{"formula": "ordered Cd0.2Zn0.8S0.2Se0.8", "sg": "Imm2", "xc": "PBEsol+D3", "energy of formation [eV/atom]": -0.6}
{"formula": "GeSi2C2", "sg": "R3m", "xc": "LDA", "remark": "doubtful: it includes the strain energy of another functional's geometry", "energy of formation [eV/atom]": 0.6}